Computed values

## amorphous-phase GeO₂, one N2 molecule, at rest in the deepest energy well of a single cell, centered 2.77 Å from the closest atom of the undisturbed matrix, with a closest contact of 2.85 Å between N and O
r2SCAN+rVV10 results
remark: a learned potential made the glass
harmonic wavenumber of the guest with the glass held still (highest mode): 2500 cm-1
harmonic wavenumber of the guest with the glass held still (2nd highest mode): 140 cm-1
harmonic wavenumber of the guest with the glass held still (3rd highest mode): 130 cm-1
harmonic wavenumber of the guest with the glass held still (4th highest mode): 120 cm-1
harmonic wavenumber of the guest with the glass held still (5th highest mode): 90 cm-1
harmonic wavenumber of the guest with the glass held still (6th highest mode): 80 cm-1